First-principles data

La2 Na1 S2 Se2 Tl1 in P2/m by DFT-LDA (remark: doubtful: it includes the strain energy of another functional's geometry) → excess enthalpy over a mechanical mixture of P2/m NaLa₂TlSe₄ and P2/m NaLa₂TlS₄ 9.729 meV/atom